| Crystal | System | Theory | Remark | Result |
|---|---|---|---|---|
| a-GaZnO (Ga:Zn = 1:1) | nearest metal to an H on metal at an O vacancy holding two H (charge +2) | r2SCAN ΔSCF | not checked against measurements; a learned potential made the glass; some sites include a lasting rearrangement of the glass | scatter (1σ) of the core-level Ga 2p binding-energy shift (over 7 sites where that is Ga) 0.19 eV |
| InGaZnO4 (amorphous, low density, 5.24 g/cm³) | metal atom (of those within 4 Å) whose 1s level changes most at interstitial H (charge +1) | LAK ΔSCF on r2SCAN geometries | not checked against measurements; a learned potential made the glass; some sites aren't minima in HSE06; some sites include a lasting rearrangement of the glass | scatter (1σ) of the core-level Ga 2p binding-energy shift (over 13 sites where that is Ga) 0.23 eV |
| a-GaZnO (Ga:Zn = 1:2) | metal atom (of those within 4 Å) whose 1s level changes most at interstitial H (charge +1) | r2SCAN ΔSCF | not checked against measurements; a learned potential made the glass; most sites include a lasting rearrangement of the glass | scatter (1σ) of the core-level Ga 2p binding-energy shift (over 10 sites where that is Ga) 0.25 eV |
| a-InGaO (In:Ga = 2:1) | nearest metal to an H on metal at an O vacancy holding one H (charge +1) | HSE06 ΔSCF on r2SCAN geometries | not checked against measurements; a learned potential made the glass; some sites aren't minima in HSE06; some sites include a lasting rearrangement of the glass | scatter (1σ) of the core-level Ga 2p binding-energy shift (over 14 sites where that is Ga) 0.28 eV |
| a-InGaO (In:Ga = 1:1) | metal with a share of the trapped electrons at an O vacancy holding one H (charge -1; with two electrons trapped on metals) | HSE06 ΔSCF on r2SCAN geometries | not checked against measurements; a learned potential made the glass; some sites may ionize in a larger cell; some sites aren't minima in HSE06; some sites include a lasting rearrangement of the glass; most sites are probably less stable than at charge +1 | scatter (1σ) of the core-level Ga 2p binding-energy shift (over 24 sites where that is Ga) 0.35 eV; scatter (1σ) of the core-level In 3d binding-energy shift (over 36 sites where that is In) 0.31 eV |